crystal & symmetry & case & theory & remark & result \\
\hline
perovskite-type rubidium niobate & Amm2 & neutral Rb monovacancy, periodic cell with 30 atoms & DFT-PBEsol & doubtful & net spin magnetic moment per cell 0.250 μ_B; largest local magnetic moment (spin contribution) 0.023 μ_B \\
Al₂SeS & - & As on the Se site in a sheet, 1 of 9 replaced & DFT-PBEsol & doubtful & net spin magnetic moment per cell 1 μ_B \\
KAgTe & P4/nmm & neutral Te antisite on the Ag site, periodic cell with 24 atoms & DFT-PBEsol & doubtful & net spin magnetic moment per cell 0.326 μ_B; largest local magnetic moment (spin contribution) 0.060 μ_B \\
Sc2GeSiO7 & Cm & N substituting for O (site 3 of 5), 7.14% N & DFT (LDA) & - & net spin magnetic moment per cell 1 μ_B; largest local magnetic moment (spin contribution) 0.671 μ_B \\
rutile GeO2 & P42/mnm & N substituting for O, 1 in 16 & DFT-PBEsol & - & net spin magnetic moment per cell 1 μ_B; largest local magnetic moment (spin contribution) 0.299 μ_B \\
GeSiO₄ & Cmmm & Ag on the Si site, biaxial ε∥ = -1.5% on (001) ≡ {001}_tet, doping level 1/8 & DFT (r2SCAN) & - & net spin magnetic moment per cell 1 μ_B; largest local magnetic moment (spin contribution) 0.330 μ_B \\
Ge₃Si₃N₈ & C2 & neutral Ge monovacancy (site 2 of 2), periodic cell with 28 atoms & WC & - & net spin magnetic moment per cell 4 μ_B; largest local magnetic moment (spin contribution) 0.581 μ_B \\
Sc₂Ge₂Te₅ & P3̄m1 & neutral Te antisite on the Sc site, periodic cell with 36 atoms & DFT (LDA) & doubtful & net spin magnetic moment per cell 0.164 μ_B; largest local magnetic moment (spin contribution) 0.057 μ_B \\